Simulation summary

At the B2GP-PLYP-D3(BJ)//ωB97X-D3(BJ) level, the gas-phase dissociative ionization e⁻ + AlOI → AlI + O⁺ + 2 e⁻ (remark: not checked against measurements) shows a thermochemical threshold energy at 0 K of 18.13 eV.
According to CCSD(T)//ωB97X-D3(BJ), the electron-induced heterolytic cleavage SnH2(NH2)2 → SnH(NH2)2⁺ + H⁻ in the gas phase (remark: not checked against measurements) has a thermochemical threshold energy at 0 K of 8.99 eV.
According to r²SCAN-D4//ωB97X-D3(BJ), the gas-phase dissociative ionization e⁻ + Sn(CH2tBu)Cl3 → Sn(CH2tBu)Cl2 + Cl⁺ + 2 e⁻ (remark: not checked against measurements) has a thermochemical threshold energy at 0 K of 16.69 eV.
According to r²SCAN-D4//ωB97X-D3(BJ), the gas-phase ion-pair formation e⁻ + AlMe2(OCH2CF3) → AlMe2⁺ + OCH2CF3⁻ + e⁻ (remark: not checked against measurements) has a thermochemical threshold energy at 0 K of 8.82 eV.
According to B2GP-PLYP-D3(BJ)//ωB97X-D3(BJ), the gas-phase dissociative ionization e⁻ + InH3(PMe3) → InH3⁺ (as loosely held pieces) + PMe3 + 2 e⁻ (remark: not checked against measurements) has a thermochemical threshold energy at 0 K of 10.42 eV.
According to r²SCAN-D4//ωB97X-D3(BJ), the gas-phase dissociative electron attachment e⁻ + PO2I → POI + O⁻ (remark: not checked against measurements) has a thermochemical threshold energy at 0 K of 3.65 eV.
At the CCSD(T)//ωB97X-D3(BJ) level, the loss of H⁻ from HfH2F2 on gas-phase electron attachment to leave neutral HfHF2 (remark: not checked against measurements) shows a thermochemical threshold energy at 0 K of 2.71 eV.
At the PBE0-D3(BJ)//ωB97X-D3(BJ) level, the gas-phase DEA channel SiH3(NH2) + e⁻ → SiH3⁻ + NH2 (remark: not checked against measurements) shows a thermochemical threshold energy at 0 K of 2.86 eV.
According to PBE0-D3(BJ)//ωB97X-D3(BJ), the gas-phase dissociative electron attachment e⁻ + SnH3(SiMe3) → SnH2(SiMe3)⁻ + H (remark: not checked against measurements) has a thermochemical threshold energy at 0 K of 1.21 eV.
According to ωB97M-V//ωB97X-D3(BJ), dissociative electron attachment to gas-phase RuF(CO)3 yielding Ru(CO)3⁻ + F (remark: not checked against measurements; unsure, as CCSD(T) disagrees) has a thermochemical threshold energy at 0 K of 2.79 eV.
According to B2GP-PLYP-D3(BJ)//ωB97X-D3(BJ), the gas-phase dissociative ionization e⁻ + NHiPr → (CH3)2CNH + H⁺ + 2 e⁻ (parent molecule: isopropylaminyl radical) (remark: not checked against measurements) has a thermochemical threshold energy at 0 K of 14.51 eV.
At the CCSD(T)//ωB97X-D3(BJ) level, e + TaClBr2 → Cl + TaBr2+ + 2e (dissociative ionization, gas phase) (remark: not checked against measurements; a ground state's spin is unsure) shows a thermochemical threshold energy at 0 K of 12.33 eV.
According to CCSD(T)//ωB97X-D3(BJ), the gas-phase dissociative ionization e⁻ + WOCl2 → WOCl + Cl⁺ + 2 e⁻ (remark: not checked against measurements; some of this molecule's thresholds have a large triples correction; a ground state's spin is unsure) has a thermochemical threshold energy at 0 K of 17.48 eV.
At the B2GP-PLYP-D3(BJ)//ωB97X-D3(BJ) level, dissociative electron attachment to gas-phase SnOBr yielding SnBr⁻ + O (remark: not checked against measurements) shows a thermochemical threshold energy at 0 K of 1.91 eV.
According to r²SCAN-D4//ωB97X-D3(BJ), the dissociative (e,2e) reaction of gas-phase RuOBr leading to neutral RuBr and the O⁺ ion (remark: not checked against measurements; a ground state's spin is unsure) has a thermochemical threshold energy at 0 K of 18.84 eV.
According to CCSD(T)//ωB97X-D3(BJ), the gas-phase dissociative ionization e⁻ + SiH2(SMe2) → SiH(SMe2) + H⁺ + 2 e⁻ (remark: not checked against measurements) has a thermochemical threshold energy at 0 K of 16.84 eV.
According to PBE0-D3(BJ)//ωB97X-D3(BJ), dissociative electron attachment to gas-phase CCl3Br yielding CCl2Br⁻ + Cl (remark: not checked against measurements) has a thermochemical threshold energy at 0 K of 0.84 eV.
According to r²SCAN-D4//ωB97X-D3(BJ), the gas-phase dissociative electron attachment e⁻ + SnMe2(OMe)2 → SnMe2(OMe)⁻ + OCH3 (remark: not checked against measurements) has a thermochemical threshold energy at 0 K of 1.34 eV.
At the PBE0-D3(BJ)//ωB97X-D3(BJ) level, the gas-phase dissociative electron attachment e⁻ + RhMeCl → RhMe⁻ + Cl (remark: not checked against measurements) shows a thermochemical threshold energy at 0 K of 2.51 eV.
At the r²SCAN-D4//ωB97X-D3(BJ) level, the gas-phase dissociative electron attachment e⁻ + SiMe3(nPr) → SiMe2(nPr) + CH3⁻ (remark: not checked against measurements) shows a thermochemical threshold energy at 0 K of 3.76 eV.
According to B2GP-PLYP-D3(BJ)//ωB97X-D3(BJ), the reaction SiF(NH3)(g) + e⁻ → Si(NH3)⁻(g, weakly bound fragment complex) + F(g) (remark: not checked against measurements) has a thermochemical threshold energy at 0 K of 5.32 eV.
At the B2GP-PLYP-D3(BJ)//ωB97X-D3(BJ) level, the gas-phase electron-impact dissociative ionization WF5(SH) + e⁻ → SH⁺ + WF5 + 2e⁻ (remark: not checked against measurements) shows a thermochemical threshold energy at 0 K of 12.74 eV.
According to r²SCAN-D4//ωB97X-D3(BJ), the gas-phase dissociative ionization e⁻ + AlF3(SMe2) → AlF2(SMe2)⁺ + F + 2 e⁻ (remark: not checked against measurements) has a thermochemical threshold energy at 0 K of 13.10 eV.
According to r²SCAN-D4//ωB97X-D3(BJ), the loss of H⁻ from SnH3(NiPr2) on gas-phase electron attachment to leave neutral SnH2(NiPr2) (remark: not checked against measurements) has a thermochemical threshold energy at 0 K of 2.11 eV.